Calculated properties

Ge2C (I41/amd), (110) surface, 14.7 Å film by DFT (PBEsol) → work function 5.04 eV
francium tin arsenide FrSnAs (#186), (10$\bar{1}$0) slab, 3.7 Å film by HISS+SOC (remark: doubtful: it includes the strain energy of another functional's geometry) → specific surface energy 0.34 J/m^2
Ta-Ru-Cu compound TaRuCu$_{2}$ (#139), (100) slab, 5.4 Å film by r2SCAN+SOC → specific surface energy 2.82 J/m^2
GaAl$_{4}$As$_{2}$Sb$_{3}$(010) (#8), 8.4 Å film by HSE06 hybrid DFT → ionization potential 5.41 eV
Ga4Al2As5P (C222) by GFN1-xTB (tight binding) → longitudinal wave velocity of the polycrystalline aggregate 4.783 km/s, polycrystalline shear wave velocity 2.617 km/s, Debye temperature (elastic) 305.8 K
sodium lanthanum thallium iodide Na$_{2}$LaTlI$_{6}$ (#146), $\mathrm{Vac_{I}}$[0] center (site 2 of 2), 30-atom cell, from the pure elements by DFT-LDA (remark: doubtful: it includes the strain energy of another functional's geometry) → E$_{form}$ 3.80 eV
tantalum cobalt silicide TaCoSi (#216), $\mathrm{W_{Ta}}$ center, 1 in 8 by PET-OMat-S (machine-learned potential) → substitution energy 1.16 eV
BiIn$_{3}$Sb$_{2}$Te$_{9}$ (#8) by HSE12s → calculated direct gap E$_{g}$,dir 0.579 eV
Cs2LiPO4 (Cmc21), neutral Li vacancy, 32-atom cell by r2SCAN meta-GGA → average displacement of first-nearest-neighbor atoms away from the defect site 0.229 Å, maximum change in position of a host atom 0.464 Å
Cr-Ir compound CrIr$_{5}$ (#123) by EV93 → calculated bandgap energy 0.00 eV
Ba-Pd-Ga compound BaPdGa$_{6}$ (#123), $\mathrm{In_{Pd}}$ center, 1 in 4 by rev-vdW-DF2 → DOS near E$_{F}$ (about ±0.4 eV) 0.314 states/eV per atom
Ru-Cu-Al compound Ru$_{2}$Cu$_{7}$Al$_{3}$ (#156), $\mathrm{Vac_{Cu}}$[0] center (next to 4 Al, 7 Cu and 3 Ru), 36-atom cell by HSE06 hybrid DFT → DOS near E$_{F}$ (about ±0.4 eV) 0.305 states/eV per atom
gadolinium niobate(010) (#15), 5.5 Å film by HSE06 hybrid DFT → electron affinity χ 2.48 eV
Mg$_{3}$GeSi$_{4}$N$_{8}$ (#5), $\mathrm{Vac_{N}}$[0] center (site 3 of 4), 32-atom cell, from the pure elements by r2SCAN meta-GGA → E$_{form}$ 4.31 eV
zirconium titanium nitride Zr$_{2}$TiN (#194) by PET-OMat-S (machine-learned potential) → minimum optical phonon frequency ω$_{min}$ at the Γ point (imaginary modes negative) 44.96 cm⁻¹
calcium palladium gold silicide Ca$_{2}$Pd$_{3}$AuSi$_{4}$ (#115), $\mathrm{Vac_{Ca}}$[0] center, 40-atom cell, from the pure elements by vdW-DF3-opt1 (remark: doubtful: it includes the strain energy of another functional's geometry) → E$_{form}$ 3.78 eV